First-principles data

At the DFT (PBEsol) level, PbHg3ZnTe5 (space group R3m, No. 160) shows a mean atomic volume of 35.2 Å^3/atom. At the DFT (PBEsol) level, Ga3Al2N4P (space group Cm, No. 8) (under biaxial strain of -1% in the (010) plane) shows a mean atomic volume of 12.2 Å^3/atom.